DFT results

At the r2SCAN meta-GGA level, AuNiTa (space group Imm2) shows a density of states at the Fermi energy including spin-orbit interaction of 0.54 per eV per atom. At the r2SCAN meta-GGA level, triclinic SmBO3 shows a 5d-projected electron count per Sm site in the occupied bands of 1.2, a Sm 5d-band center vs. VBM (occupied states) of -3.00 eV, a 2p-projected electron count per B site in the occupied bands of 1.0, a B 2p-band center vs. VBM (occupied states) of -4.17 eV, a 2p-projected electron count per O site in the occupied bands of 4.9 and an O 2p-band center vs. VBM (occupied states) of -2.47 eV. According to r2SCAN meta-GGA, InCuPd4 (space group C2/m) has a bulk resistivity times mean free path along the axis where the product is largest of 12.8 ×10⁻¹⁶ Ω m². According to r2SCAN meta-GGA, CePt4In (space group F-43m) has an electronic DOS at the Fermi energy of 0.81 per eV per atom.